Calculated properties

r2SCAN+rVV10 run on amorphous SiO2 with 4.1 OH per nm², band of the rock of CH3 bonded to C (mixed with the C-C stretch of CH2 bonded to C and Si; wag of CH2 bonded to C and Si; the lower in wavenumber of 2 such; one mode per cell) at the reacting site before the step O-H* + O-Si(nPr)Cl2* → (O)2Si(nPr)Cl* + HCl (earlier: Si(nPr)Cl3 binds at O-H and loses Cl as HCl), 1.5 nm² cell (remark: not checked against measurements; one small patch, and a learned potential made the glass) finished: infrared intensity (per cell, field normal to the surface) = 0.6 km/mol